Calculated properties

r²SCAN+rVV10 run on polar orthorhombic (Pca21) Hf0.5Zr0.5O2 with Ba on 6.25% of the cation sites and compensating vacancies on 3.12% of the O sites, (111) film at +2% biaxial strain, one quasi-random Hf15Zr15Ba2O62 cell, uniform polarization reversal through the tetragonal structure (remark: not checked against measurements; the polar phase is strongly distorted; the tetragonal structure is distorted; the reversed state isn't stable) finished: barrier to reach the tetragonal phase = 21.9 meV per formula unit
RPBE on r²SCAN geometries run on cubic RhAl (space group Pm-3m, No. 221), indium-for-aluminum substitution, rich limits from the elemental reference phases or the onset of spontaneous vacancy formation, neglecting secondary compound phases (remark: not checked against measurements) finished: heat of solution of bulk indium at the Rh-rich limit = 0.10 eV, heat of solution of bulk indium at the Al-rich limit = 1.68 eV
HSE06 on r²SCAN+rVV10 geometries run on Lu-doped polar orthorhombic Hf0.5Zr0.5O2 (Pca2₁) with Lu on 6.25% of cation sites and charge-compensating vacancies on 1.56% of O sites, ε = +2% (biaxial), (001) film, Hf15Zr15Lu2O63 SQS supercell, uniform P reversal, oxygen moving across the cation planes via a Pbcm structure (remark: not checked against measurements) finished: switching barrier Eb = 191.7 meV per formula unit
RPBE//rev-vdW-DF2 run on reaction Ni(CH2CHCH2)(Cp)* → Ni(CH2CHCH2)* + (Cp)* on Ni/Si-terminated NiSi(111) precovered with 7.8 Ni per nm², 1.16 nm² surface supercell (remark: the clean surface was searched harder than the layer; only an estimate, as no saddle converged; it binds differently on the clean surface; the clean surface's value is doubtful) finished: ΔETS relative to the clean surface (gas-phase reference for both) = -1.34 eV
r²SCAN molecular dynamics run on Si(100)-(2×1) surface with all dimers doubly occupied by F (one per dimer atom), one impact of a neutral 50 eV Ar atom, impinging along the normal, 0.1 Å off the middle of the widest gap between top atoms, lateral distances 1.89 Å to Si sitting 1.2 Å below the top and 0.15 Å to Si sitting 2.5 Å below the top, 0 K slab, depths referenced to the host's top atom (positive below, negative above) (remark: one trajectory, not a mean) finished: distance from the projectile to the nearest atom at 26.2 fs = 1.97 angstrom, distance from the projectile to the nearest atom at 31.1 fs = 1.44 angstrom, distance from the projectile to the nearest atom at 32.3 fs = 1.38 angstrom, distance from the projectile to the nearest atom at 84.7 fs = 2.97 angstrom, distance from the projectile to the nearest atom at 209.9 fs = 2.46 angstrom, distance from the projectile to the nearest atom at 377.9 fs = 3.08 angstrom
PBEsol on r²SCAN geometries run on Ga_Zr substitutional defect in amorphous Ru50Zr50, mean value over the sites sampled (remark: not checked against measurements; a learned potential made the glass; only 1 site gave a value; sites were chosen for an easy hop of the host's atom) finished: dopant–vacancy pair binding energy, adjacent Zr vacancy, positive if attractive = 0.04 eV, Em into a neighbouring V_Zr = 0.26 eV
HSE06 on r²SCAN geometries run on amorphous gallium-zinc oxide (1:5 Ga:Zn), O atom (bonded to 4 Zn at 1.96 to 2.09 Å), defect-free, melt-quenched sample 7 (remark: such values missed their lab check; a learned potential made the glass) finished: C_Q(¹⁷O) = -1.70 MHz
DD-PBE0 on HSE06 geometries run on cubic BN (space group F-43m, No. 216), complex of a silicon-for-boron substitution and a silicon-for-boron substitution, charge +1, spin 1/2, about C2v symmetry, nucleus: N with 4 B at 1.57 to 1.59 Å, 2.98 Å from the atom with the most spin, mean of 2 alike finished: ¹⁴N isotropic hyperfine coupling constant = 9.54 MHz, dipolar hyperfine coupling T of ¹⁴N (A∥ = A_iso + 2T) = 0.21 MHz, ¹⁴N nuclear quadrupole coupling constant = 0.32 MHz, spin density integrated over the atom's Voronoi cell = 0.003 electrons
PBEsol ΔSCF on r²SCAN+rVV10 geometries run on TMS-functionalized α-cristobalite SiO2(101) with 2.4 O-TMS and 2.4 OH per nm², N atom (in a molecule with no bond to the surface; bonded to H, N and C; donating an H bond to O) of intact adsorbed benzotriazole, adsorbate coverage of 0.61 per nm² (remark: not checked against measurements; one of several forms of this termination) finished: core-level N 1s binding-energy shift (relative to N bonded to H, C and N in gaseous benzotriazole) = -0.97 eV
HSE06 on r²SCAN+rVV10 geometries run on 6.25 cat% La-doped t-HfO2 (P42/nmc) with charge-compensating vacancies on 1.56% of the oxygen sites and dopants filling, one after another, neighboring cation layers normal to the polar-phase b axis, unstrained Hf30La2O63 supercell (remark: not checked against measurements; the tetragonal cell is distorted, and is tetragonal only on average) finished: highest occupied level relative to that of the polar Pca2_1 phase, aligned at the anions = 0.05 eV, E_CBM − E_CBM(polar Pca21 phase), aligned at the anions = 0.74 eV
r²SCAN run on cubic Sc2O3 (space group Ia-3), interstitial H next to interstitial H, charge 0, C1 symmetry, local vibrational mode: the highest of 4, mainly a stretch of H-H (remark: the structure may be metastable in r2SCAN) finished: harmonic vibrational wavenumber = 4295 cm^-1, harmonic frequency with both H atoms of the defect replaced by D = 3039 cm^-1
r²SCAN molecular dynamics run on monoclinic HfO2(-111) with a hydroxylated surface of 2.3 μ1-OH and 2.3 bridging OH per nm², in which 4.6 OH per nm² were replaced by F, recoil ejection of HfF from the surface, E_kick = 19.54 eV away from the surface along its normal, on HfF as a whole incl. bridging ligands, single run, 5 Hf-O, 1 Hf-F and 1 F-Hf anchoring bonds, Hf 1.19 Å below the topmost atom, 1.31 nm² cell, 0 K, fragment tracked as kicked atoms with attached ligands, dissociated ones removed (remark: may be off, as the trajectory didn't conserve energy well) finished: kinetic energy of the departing fragment along the surface normal at t = 147.75 fs = 1.04 eV, kinetic energy of the departing fragment along the surface normal at t = 201.37 fs = 0.84 eV, kinetic energy of the departing fragment along the surface normal at t = 270 fs = 0.41 eV